a-In–Ga–Zn–O with cation ratio In:Ga:Zn = 1:1:2, Zn atom (neighbours O at 1.91, 1.98, 2.17 and 2.20 Å; nearest metal In at 2.79 Å; 2.19 Å from the defect) at an O vacancy (charge +1; the missing O was bonded to 1 In and 2 Zn; nearest metals Zn at 1.7 Å, Zn at 2.2 Å, In at 2.2 Å, Zn at 2.8 Å and In at 3.2 Å) | LAK on r2SCAN geometries (remark: a learned potential made the glass; it may ionize in a larger cell; this form is never the stable one in HSE06) | net s spin on the atom (in its PAW sphere): 0.005 electrons | net p spin on the atom (in its PAW sphere): 0.009 electrons | net d spin on the atom (in its PAW sphere): 0.015 electrons
wurtzite GaN with Zn on 16.7% of the cation sites and Hf on 16.7% of the cation sites, (0001) film at +2% biaxial strain, one quasi-random Ga32Zn8Hf8N48 cell | r2SCAN+rVV10 | mean Bader charge of Ga: 1.65 e | mean Bader charge of Zn: 1.11 e | mean Bader charge of Hf: 2.35 e | mean Bader charge of N: -1.68 e